Calculated properties

| compound | system | theory | remark | activation barrier from an intermediate [eV] | E(TS) − E(separated reactants) [eV] | reverse barrier, transition-state energy minus that of an intermediate [eV] | maximum rise in energy from any state to a later one on the full reaction and desorption profile [eV] |
|---|---|---|---|---|---|---|---|
| α-cristobalite SiO2(101) surface with 4.9 single silanol groups/nm² | reaction O-H* + BCl3 + H2O → O-BCl2* + HCl + H2O (first ligand exchange), calculated in a cell of 1.63 square nanometers | r2SCAN+rVV10 | this method missed its lab check on barriers | 0.52 | -1.46 | 0.49 | 1.36 |